Calculated properties

crystal, case, method, remark, result
clean rutile-TiO₂(110) slab, "Si atom (in C3H9Si; bonded to 3 C, and to O of the surface) of the adsorbed product of the step SiMe3(NMe2) → SiMe3* + NMe2*, surface coverage 0.87 nm⁻²", HSE06 ΔSCF on r2SCAN+rVV10 geometries, not checked against measurements; the product may have lower forms, Si 2p3/2 XPS chemical shift vs. Si bonded to N and 3 C in gas-phase DMATMS 0.55 eV
aqueous-phase conversion of [Fe(C₄H₄O₆)(H₂O)₄]⁺ to [Fe(C₄H₃O₆)(H₂O)₃] with release of H₂O and H⁺, "ligand, in any protonation state: L-tartrate", ωB97M-V/SMD//B3LYP-D4 with 12 explicit outer waters, this method missed its lab check; the method's mean absolute error on like measurements is 1.6 log units, pK_a at 25 °C 3.0; ΔG°_rxn(25 °C) 17.4 kJ/mol
c-silicon, "substitutional Te dopant next to a single vacancy (Te_{Si}–V_{Si}), most stable configuration on the diffusion path", DFT-r2SCAN, this method missed its lab check, relaxation volume in charge state 0 -2.9 Å^3
aq. reaction producing SiH(OH)(SiH₃)(OSiH₃) + SiH₄ from H₂O + SiH(SiH₃)₂(OSiH₃), "un-ionized molecules at 1 M in pure water, without explicit solvation", PBE0-D3(BJ)/SMD//B3LYP-D4, checked against only a few measurements, ΔG of reaction (25 °C) -87.8 kJ/mol
12-cation-layer free-standing (110) slab of NaCl-type GaN (Fm-3m), adsorbate-free, r2SCAN on r2SCAN+rVV10 geometries, not checked against measurements; it may have no barrier to the lower form; only metastable, surface energy per unit area (mean of both faces) 1.47 J/m^2; energy difference ΔE relative to the bulk P63mc wurtzite polymorph 1121.2 meV per cation; unsigned vacuum potential jump ΔV_vac between opposite faces 0.00 eV
a free-standing (110) film of 2 cation layers cut from non-polar orthorhombic (Pbcn) Hf0.5Zr0.5O2, "indexed on a 5.0 × 5.7 × 5.2 Å cell, Hf and Zr in alternate planes, bare", one-shot HSE06 on r2SCAN+rVV10 orbitals and geometries, "not checked against measurements; the film left that phase as it relaxed, and what it became depends on the search", "surface excess energy per unit area relative to the parent crystal, averaged over both sides 1.325 J/m^2; energy with respect to the bulk monoclinic (P21/c) phase 894.5 meV per cation"
amorphous InGaZnO_x (In/Ga/Zn molar ratio 2/1/1), "O atom (bonded to 2 In and 1 Ga at 1.87 to 2.10 Å), quenched, defect-free, sample ID 6", r2SCAN with semicore states, such values missed their lab check; a learned potential made the glass, ¹⁷O C_Q 4.74 MHz
isolated slab with 6 metal-atom layers built from bulk P42/nmc ZrO₂ in the (110) orientation, "planes indexed in a 3.6 × 3.6 × 5.2 Å lattice, strained by +1.5% along both in-plane axes, bare surfaces, constrained to retain its symmetry", one-shot HSE06 on r2SCAN+rVV10 orbitals and geometries, this method missed its lab check; keeps its phase only while its symmetry is held; the k-mesh can miss a band edge, ionization energy from the bulk VBM averaged over both surfaces 8.68 eV